r2SCAN with spin–orbit coupling gives Cs2LiYBi2 (space group Ibam) a valence spin splitting of 0.00 meV, a valence spin splitting coefficient α of 0.00 eV Å, a conduction spin splitting of 0.00 meV and a conduction spin splitting coefficient α of 0.00 eV Å. r2SCAN with spin–orbit coupling gives KNa4Cl5 (space group R-3m) a valence spin splitting of 0.00 meV, a valence spin splitting coefficient α of 0.00 eV Å, a conduction spin splitting of 0.00 meV and a conduction spin splitting coefficient α of 0.00 eV Å. r2SCAN with spin–orbit coupling gives Li2HgSnF8 (space group Cmmm, orthorhombic) a valence spin splitting of 0.00 meV, a valence spin splitting coefficient α of 0.00 eV Å, a conduction spin splitting of 0.00 meV and a conduction spin splitting coefficient α of 0.00 eV Å. r2SCAN with spin–orbit coupling predicts that BaAgZr2F11 (space group I4_1/a, tetragonal) has a valence spin splitting of 0.00 meV, a valence spin splitting coefficient α of 0.00 eV Å, a conduction spin splitting of 0.00 meV and a conduction spin splitting coefficient α of 0.00 eV Å. r2SCAN with spin–orbit coupling predicts that AuBrF6 (space group P2_1, monoclinic) has a valence spin splitting of 80 meV and a conduction spin splitting of 0.00 meV. r2SCAN with spin–orbit coupling gives C6H16N2O10Te2V2 (space group P-1, triclinic) a valence spin splitting of 0.00 meV, a valence spin splitting coefficient α of 0.00 eV Å, a conduction spin splitting of 0.00 meV and a conduction spin splitting coefficient α of 0.00 eV Å. r2SCAN with spin–orbit coupling gives Rh2Se2BrCl (space group Cm, monoclinic) a valence spin splitting of 4 meV and a conduction spin splitting of 2 meV. r2SCAN with spin–orbit coupling predicts that AgHg3F7 (space group C2/m) has a valence spin splitting of 0.00 meV, a valence spin splitting coefficient α of 0.00 eV Å, a conduction spin splitting of 0.00 meV and a conduction spin splitting coefficient α of 0.00 eV Å. r2SCAN with spin–orbit coupling gives Tl2GaPaF8 (space group I-4m2, tetragonal) a valence spin splitting of 0.00 meV and a conduction spin splitting of 0.00 meV. r2SCAN with spin–orbit coupling predicts that B2O3 (space group P212121) has a valence spin splitting of 0.00 meV and a conduction spin splitting of 0.00 meV. r2SCAN with spin–orbit coupling predicts that NH4PO3 (space group P2_12_12_1, orthorhombic) has a valence spin splitting of 1 meV and a conduction spin splitting of 0.00 meV. r2SCAN with spin–orbit coupling predicts that TlZnP3O9 (space group Pbcm, orthorhombic) has a valence spin splitting of 0.00 meV, a valence spin splitting coefficient α of 0.00 eV Å, a conduction spin splitting of 0.00 meV and a conduction spin splitting coefficient α of 0.00 eV Å.